gas-phase dissociative ionization e⁻ + Ta(NMe2)2 → Ta(NMe2)⁺ + NMe2 + 2 e⁻ | r2SCAN-D4//ωB97X-D3(BJ) (remark: not checked against measurements; a ground state's spin is unsure) | thermochemical reaction threshold ΔE(0 K) 10.06 eV
c-silicon, substitutional Te dopant, charge +1, spin 1/2, about Td symmetry, nucleus: Te with 4 Si at 2.64 to 2.65 Å, part of the defect, 2.64 Å from the atom with the most spin | PBEsol on HSE06 geometries (remark: probably depends on the cell's size; sensitive to the k-mesh) | net spin within the atom's Voronoi cell 0.025 electrons
Cl⁺ elimination from SnH2Cl⁺ in vacuum to yield SnH2 | ωB97M-V//ωB97X-D3(BJ) (remark: not checked against measurements) | dissociation energy at 0 K 8.02 eV
sapphire (aluminum oxide), Ge dopant on an Al site, q = +1 | PBEsol | on-site spring constant k_min of germanium in the most compliant direction 27.2 eV/Å² | Ge self-force constant in the principal direction of intermediate stiffness 31.3 eV/Å² | on-site force constant of Ge along the stiffest direction 31.3 eV/Å²
W((CH3)3CN)(N(CH3)2)* → W(N(CH3)2)* + (CH3)3CN* on the W(110) surface | harmonic transition-state theory on optB88-vdW//rev-vdW-DF2 (remark: the same calculation in rev-vdW-DF2 missed its lab check on barriers; an earlier saddle may be higher; the saddle is mainly another motion than the bond's breaking) | lg(k_fwd/s⁻¹) at 200 °C 5.8 | lg(k_fwd/s⁻¹) at 300 °C 7.0 | lg(k_fwd/s⁻¹) at 400 °C 7.8 | log10 of the site-normalized backward rate constant in s⁻¹ at unit coverages, 300 °C 8.4
β-silicon nitride, O dopant on a N site complexed with a Ge dopant on a Si site, net charge -1, on the nitrogen lattice site with 3 N–Si bonds of 1.73 Å | r2SCAN | mean Bader charge on 2 Si atoms at 3.3 Å from the defect centre 3.11 e | mean Bader charge on 2 N atoms at 3.5 Å from the defect centre -2.33 e | N Bader charge (one atom, 3.6 Å from the defect center) -2.33 e | mean Bader charge on 2 N atoms at 4.1 Å from the defect centre -2.34 e | N Bader charge (one atom, 4.3 Å from the defect center) -2.34 e
dissociation of BHN(C(CH3)(NCH3))(CH3)* into Me-amd* and BH* on Cu(111), Me-amd: N,N'-dimethylacetamidinate | rev-vdW-DF2 (remark: not checked against measurements) | reaction energy for separately adsorbed reactants and products 0.93 eV
amorphous InGaZnO4 of low density (5.53 g/cm³), O atom (bonded to 3 In and 1 Ga; 3.01 Å from the defect) at an O vacancy holding one H (charge +1; as H on metal; the missing O was bonded to 4 In; nearest metals In at 2.2 Å, In at 2.3 Å, In at 2.5 Å, In at 2.5 Å and Ga at 3.5 Å) | HSE06 on r2SCAN geometries (remark: such values missed their lab check; a learned potential made the glass) | nuclear quadrupole coupling constant C_Q of ¹⁷O -2.96 MHz
the reaction cyclo[CH2CH2CH2CHCH]* → cyclo[CH2CH2CHCHCH]* + H* on Al/Ir-terminated IrAl(110) | r2SCAN+rVV10//rev-vdW-DF2 (remark: not checked against measurements) | reaction energy for separately adsorbed reactants and products -0.12 eV
ruthenium aluminide (Pm-3m, no. 221), (100) biaxial tension, equal in-plane strains, zero out-of-plane normal stress | PBEsol (remark: past the first instability in r2SCAN) | average biaxial true stress at 12% equibiaxial strain 28.9 GPa | average biaxial true stress at 14% equibiaxial strain 30.8 GPa | average biaxial true stress at 16% equibiaxial strain 31.9 GPa | average biaxial true stress at 18% equibiaxial strain 30.9 GPa
the reaction CHCHCHCH(C)O* + O* → CHCCHCH(C)O* + OH* on Mo(111) | harmonic transition-state theory on RPBE//rev-vdW-DF2 | 200 °C forward rate constant per site at unit coverages, log10(k/s⁻¹) -3.1 | 300 °C forward rate constant per site at unit coverages, log10(k/s⁻¹) -0.3 | 400 °C forward rate constant per site at unit coverages, log10(k/s⁻¹) 1.7 | log10 of the site-normalized backward rate constant in s⁻¹ at unit coverages, 300 °C 3.2
gas-phase reaction LaCl2(NH2) → LaCl2 + NH2 | CCSD(T)//PBE0-D3(BJ) (remark: not checked against measurements) | bond dissociation enthalpy at 298 K 410.7 kJ mol⁻¹
Al(N(CH3)2)2Br* → Al(N(CH3)2)2* + Br* on the Al/Sc-terminated Al3Sc(111) surface | harmonic transition-state theory on r2SCAN+rVV10//rev-vdW-DF2 (remark: the same calculation in rev-vdW-DF2 missed its lab check on barriers) | lg(k_fwd/s⁻¹) at 200 °C 10.5 | lg(k_fwd/s⁻¹) at 300 °C 11.1 | lg(k_fwd/s⁻¹) at 400 °C 11.6 | log10 of the site-normalized backward rate constant in s⁻¹ at unit coverages, 300 °C 8.8 | log10 γ at 300 °C, γ = reaction probability per gas-surface collision 0.0
amorphous In-Ga-Zn oxide (In:Ga:Zn = 5:1:3), Ga atom (bonded to 4 O; 2.64 Å from the defect) at interstitial H (charge -1; as H on metal; nearest metals In at 1.8 Å, Ga at 2.0 Å, Ga at 2.6 Å, Zn at 2.8 Å and In at 3.4 Å) | LAK on r2SCAN geometries (remark: such values missed their lab check; a learned potential made the glass; usually not the lowest form at this charge) | ⁷¹Ga C_Q -11.1 MHz
gas-phase reaction Si(NMe2)3(O2CH) → SiH(NMe2)3 + CO2 | CCSD(T)//PBE0-D3(BJ) (remark: not checked against measurements) | ΔH(298 K) of reaction 92.3 kJ mol⁻¹
single gas-phase pair of neutral Ta and Pt atoms, head-on impact, CM-frame energies, lowest electronic state obtained | scalar-relativistic ωB97M-V (remark: not checked against measurements; lacks spin-orbit coupling, which matters here) | distance of closest approach r0 at E = 1 eV 1.798 angstrom | distance of closest approach r0 at E = 3 eV 1.741 angstrom | distance of closest approach r0 at E = 10 eV 1.619 angstrom | distance of closest approach r0 at E = 30 eV 1.446 angstrom | distance of closest approach r0 at E = 100 eV 1.214 angstrom